Simulation summary

formula  system  theory  remark  core-level O 1s binding-energy shift (relative to O bonded to Mo in gaseous MoO2Cl2) [eV]
AlN(0001) with OH (θ = 3/4) and H<sub>2</sub>O (θ = 1/4) coadsorbed on separate top-layer Al atoms  O atom (bonded to Mo; accepting 2 H bonds from O; one of 2 alike) of intact adsorbed MoO2Cl2, surface coverage 1.00 nm⁻²  PBEsol ΔSCF on r²SCAN+rVV10 geometries  not checked against measurements; the slab has an unscreened polarization field; the surface is metastable, as it has a lower form; less sure, as electrons probably drifted into a level that the hole pulls down  -2.10